Simulation summary

## tetragonal V-Pd-Ga compound VPd6Ga in P4/mmm
r2SCAN results
computed band-gap energy: 0.00 eV

## tetragonal barium lanthanum vanadium oxide (BaLaV2O6) in P42/mmc
r²SCAN+U results
magnetic moment: 0.00 μ_B/atom

## monoclinic manganese scandium thorium oxide (MnScThO5) in Pc
r²SCAN+U results
volume: 12.2 Å³ per atom

## tetragonal ordered Hg0.25Cd0.75Te in I-42m
G0W0@r²SCAN (with r²SCAN's spin-orbit coupling added) results
computed G0W0+SOC direct band gap: 1.01 eV
lowest direct bandgap relative to the fundamental bandgap (one-shot GW with spin-orbit interaction): 0.00 eV